Simulation summary

| Crystal | Space group | Method | Remark | Result |
|---|---|---|---|---|
| AuSnIn2 | Pm | HSEsol | doubtful: it relaxed to a cell whose proportions differ from the given one's by over 8% | DOS near EF (about ±0.2 eV) 0.301 states/eV per atom; average Fermi velocity 9.171 10⁵ m/s |
| Sr4N2HI | R-3m | DFT (PBEsol) | - | mean atomic volume 22.6 Å³/atom |
| BeAgVO4 | I-4 | DFT (PBEsol) | without LO-TO splitting | top zone-centre optical mode 875 1/cm |
| triclinic AlGaIn₂P₂Sb₂ | No. 1 | PET-OMat-S+D3(BJ) (machine-learned potential) | - | compression modulus 58 GPa |